Computed values

We ran CHGNet 0.3.0 (machine-learned potential) on B1 hafnium monocarbide (remark: without LO-TO splitting) and found that its highest zone-center phonon frequency is 147 cm-1.

When VSO3F (P21/c) is calculated with PBE+U, the largest spin moment on one atom is 1.910 μB.

When rock salt calcium sulphide is calculated with HSE06, the theoretical band gap is 3.3 eV. In experiments on it, the band gap is 4.43 eV (NaCl structure, 2 K, indirect, X-Gamma).

We ran LDA on Ge2SiN4 (Pm) (+2% uniaxial deformation along [010]) and found that its lattice constant a is 7.819 Å, its lattice constant b is 3.068 Å, its lattice constant c is 7.830 Å, its density is 4.673 g/cm³, its mean distance to the nearest neighbour is 1.781 Å and its shortest distance from N to its first shell of neighbours is 1.731 Å.

When ordered RuSn0.5Si0.5 (P-6m2) (fixed Fe2SnSi cell) is calculated with PBE, the density of states within about 0.4 eV of the Fermi level is 1.058 states/eV per atom.

When LaRu2Ge2 (I4/mmm) (on the lattice of LaMn2Ge2) is calculated with AM05, the density of states within about 0.2 eV of the Fermi level is 0.666 states/eV per atom.

When antiperovskite Co3SnC (Pm-3m) is calculated with PBE, the density of states within about 0.2 eV of the Fermi level is 0.760 states/eV per atom, the spin polarisation near the Fermi level is -24.15 % and the largest spin moment on one atom is 0.620 μB.

When BiScAl2O6 (I-42m) (at a pressure of 16 GPa) is calculated with GLLB-SC (remark: doubtful), the hole mass (harmonic mean over directions) is 0.861 m_e.